| Crystal | Symmetry | Theory | net spin moment [Bohr magnetons per atom] |
|---|---|---|---|
| orthorhombic K₂CoAs₂ | Cmcm | PBE | 0.21 |
| tetragonal IrMn | P4/mmm | PBEsol | 0.00 |